Calculated properties

Mg-substituted polar orthorhombic HfO₂ with Mg on 3.12% of cation sites, having compensating vacancies on 1.56% and uncompensated vacancies on 1.56% of its O sites, zero external stress, one special quasi-random Hf₃₁MgO₆₂ cell, domain-wall-free switching with interchange of the spacer and polar layers / DFT (PBEsol) (remark: not checked against measurements) / energy of the switched state referenced to the as-built state, dopants staying on the same sites 22.5 meV per formula unit / spontaneous polarisation along c, taken as half the switched charge 54.2 μC/cm²
Y/Ta co-substituted Pca2₁ HfO₂ (Y on 6.25% of cation sites, Ta on 6.25% of cation sites), (001) epitaxial film, biaxial strain of +2%, alloy modelled by one Hf₂₈Y₂Ta₂O₆₄ SQS, spatially uniform switching via a tetragonal structure / DFT (r2SCAN) (remark: not checked against measurements; the tetragonal structure is no minimum here, so the path may pass by others) / energy of the switched state referenced to the as-built state, dopants staying on the same sites -3.7 meV per formula unit / spontaneous polarisation along c, taken as half the switched charge 42.4 μC/cm²
ferroelectric orthorhombic (Pca2_1) ZrO₂ with 1.56% uncompensated oxygen vacancies (per O site), (001) film at +2% biaxial strain (Zr₃₂O₆₃ cell), homogeneous polar-to-reversed-polar path via tetragonal symmetry / DFT (PBEsol) (remark: not checked against measurements) / energy of the switched state referenced to the as-built state, dopants staying on the same sites 0.1 meV per formula unit / spontaneous polarisation along c, taken as half the switched charge 48.2 μC/cm²
Pca2₁ HfO₂ with 6.25% Y on cation sites, compensated by vacancies on 1.56% of O sites, (001) film, 0% biaxial strain, Hf₃₀Y₂O₆₃ SQS cell, homogeneous polarization switching with polar and spacer layers interchanged / DFT (r2SCAN) (remark: not checked against measurements) / energy of the switched state referenced to the as-built state, dopants staying on the same sites 16.5 meV per formula unit / spontaneous polarisation along c, taken as half the switched charge 47.1 μC/cm²
Hf₀.₅Zr₀.₅O₂:(Y,H) in the polar Pca2₁ phase, 3.12% cation-site Y and 1.56% anion-site H, zero external stress, one special quasi-random Zr₁₆Hf₁₅YO₆₃H cell, domain-wall-free switching with interchange of the spacer and polar layers / r2SCAN+rVV10 (remark: not checked against measurements) / energy of the switched state referenced to the as-built state, dopants staying on the same sites 10.7 meV per formula unit / spontaneous polarisation along c, taken as half the switched charge 52.3 μC/cm²
polar orthorhombic (Pca21) HfO2 with Y on 12.5% of the cation sites and Mo on 6.25% of the cation sites, stress-free, one quasi-random Hf26Y4Mo2O64 cell, uniform polarization reversal with the polar and spacer layers swapping roles / r2SCAN+rVV10 (remark: not checked against measurements) / energy of the switched state referenced to the as-built state, dopants staying on the same sites 8.5 meV per formula unit / spontaneous polarisation along c, taken as half the switched charge 48.0 μC/cm²
Sc/W co-substituted Pca2₁ ZrO₂ (Sc on 6.25% of cation sites, W on 3.12% of cation sites), zero external stress, one special quasi-random Zr₂₉Sc₂WO₆₄ cell, domain-wall-free switching with interchange of the spacer and polar layers / DFT (LDA) (remark: not checked against measurements) / energy of the switched state referenced to the as-built state, dopants staying on the same sites 0.8 meV per formula unit / spontaneous polarisation along c, taken as half the switched charge 56.2 μC/cm²
wurtzite-type AlN with antimony substituted on 4.17% of the cation sites, zero stress, one Al₄₆Sb₂N₄₈ SQS supercell, coherent switching path through the planar layered-hexagonal structure / r2SCAN+rVV10 (remark: not checked against measurements) / energy of the switched state referenced to the as-built state, dopants staying on the same sites -0.3 meV per formula unit / spontaneous polarisation along c, taken as half the switched charge 126.7 μC/cm²
wurtzite-type ZnO with calcium substituted on 25% of the cation sites, Zn₃₆Ca₁₂O₄₈ SQS (one configuration), (0001) film strained biaxially by -1%, homogeneous +P to -P or reverse switching through the layered hexagonal structure / DFT (r2SCAN) (remark: not checked against measurements) / energy of the switched state referenced to the as-built state, dopants staying on the same sites 5.5 meV per formula unit / spontaneous polarisation along c, taken as half the switched charge 75.6 μC/cm²
Sc/Mo co-substituted Pca2₁ HfO₂ (Sc on 12.5% of cation sites, Mo on 6.25% of cation sites), zero external stress, one special quasi-random Hf₂₆Sc₄Mo₂O₆₄ cell, domain-wall-free switching with interchange of the spacer and polar layers / r2SCAN+rVV10 (remark: not checked against measurements) / energy of the switched state referenced to the as-built state, dopants staying on the same sites 1.4 meV per formula unit / spontaneous polarisation along c, taken as half the switched charge 49.4 μC/cm²
Pca2₁ HfO₂ with 3.12% Be on cation sites, compensated by vacancies on 1.56% of O sites, (001) epitaxial film, biaxial strain of +2%, alloy modelled by one Hf₃₁BeO₆₃ SQS, spatially uniform switching via a tetragonal structure / DFT (r2SCAN) (remark: not checked against measurements; the tetragonal structure is no minimum here, so the path may pass by others) / energy of the switched state referenced to the as-built state, dopants staying on the same sites 0.4 meV per formula unit / spontaneous polarisation along c, taken as half the switched charge 39.1 μC/cm²
polar orthorhombic (Pca21) ZrO2 with Mg on 3.12% of the cation sites and Nb on 6.25% of the cation sites, stress-free, one quasi-random Zr29Nb2MgO64 cell, uniform polarization reversal with the polar and spacer layers swapping roles / DFT (r2SCAN) (remark: not checked against measurements) / energy of the switched state referenced to the as-built state, dopants staying on the same sites -2.1 meV per formula unit / spontaneous polarisation along c, taken as half the switched charge 51.0 μC/cm²
polar orthorhombic (Pca21) ZrO2 with Ge on 3.12% of the cation sites and Ce on 3.12% of the cation sites, stress-free, one quasi-random Zr30GeCeO64 cell, uniform polarization reversal through the tetragonal structure / DFT (LDA) (remark: not checked against measurements) / energy of the switched state referenced to the as-built state, dopants staying on the same sites -4.4 meV per formula unit / spontaneous polarisation along c, taken as half the switched charge 50.5 μC/cm²
Pca2₁ HfO₂ with 12.5% Al on cation sites, compensated by vacancies on 3.12% of O sites, (001) epitaxial film, biaxial strain of -2%, alloy modelled by one Hf₂₈Al₄O₆₂ SQS, spatially uniform switching via a tetragonal structure / DFT (r2SCAN) (remark: not checked against measurements; a more distorted form of the stress-free polar phase is lower) / energy of the switched state referenced to the as-built state, dopants staying on the same sites 16.9 meV per formula unit / spontaneous polarisation along c, taken as half the switched charge 39.3 μC/cm²
wurtzite AlN with 16.7% Ca and 16.7% Zr on the cation sublattice, Al₃₂Ca₈Zr₈N₄₈ SQS (one configuration), (0001) film strained biaxially by -3%, homogeneous +P to -P or reverse switching through the layered hexagonal structure / r2SCAN+rVV10 (remark: not checked against measurements) / energy of the switched state referenced to the as-built state, dopants staying on the same sites -15.8 meV per formula unit / spontaneous polarisation along c, taken as half the switched charge 128.3 μC/cm²
polar orthorhombic (Pca21) HfO2 with Ti on 6.25% of the cation sites, (111) film at -2% biaxial strain, one quasi-random Hf30Ti2O64 cell, uniform polarization reversal through the tetragonal structure / DFT (LDA) (remark: not checked against measurements) / energy of the switched state referenced to the as-built state, dopants staying on the same sites -1.3 meV per formula unit / spontaneous polarisation along c, taken as half the switched charge 61.6 μC/cm²
polar orthorhombic (Pca21) Hf0.5Zr0.5O2 with Al on 3.12% of the cation sites, Gd on 3.12% of the cation sites and compensating vacancies on 1.56% of the O sites, stress-free, one quasi-random Hf15Zr15AlGdO63 cell, uniform polarization reversal with the polar and spacer layers swapping roles / DFT (r2SCAN) (remark: not checked against measurements) / energy of the switched state referenced to the as-built state, dopants staying on the same sites 21.9 meV per formula unit / spontaneous polarisation along c, taken as half the switched charge 44.0 μC/cm²
Pca2₁ ZrO₂ with 3.12% Be on cation sites, compensated by vacancies on 1.56% of O sites, (001) epitaxial film, biaxial strain of +2%, alloy modelled by one Zr₃₁BeO₆₃ SQS, spatially uniform switching via a tetragonal structure / DFT (PBEsol) (remark: not checked against measurements; the tetragonal structure is distorted) / energy of the switched state referenced to the as-built state, dopants staying on the same sites 0.7 meV per formula unit / spontaneous polarisation along c, taken as half the switched charge 40.1 μC/cm²
Ca/Mo co-substituted Pca2₁ ZrO₂ (Ca on 6.25% of cation sites, Mo on 6.25% of cation sites), no applied stress, one quasirandom Zr₂₈Ca₂Mo₂O₆₄ supercell, single-domain homogeneous reversal by way of the T phase (P4_2/nmc) / r2SCAN+rVV10 (remark: not checked against measurements) / energy of the switched state referenced to the as-built state, dopants staying on the same sites -8.0 meV per formula unit / spontaneous polarisation along c, taken as half the switched charge 52.2 μC/cm²